* Mg2Os2P [#127]: DFT (PBEsol) average volume per atom 16.0 Å^3/atom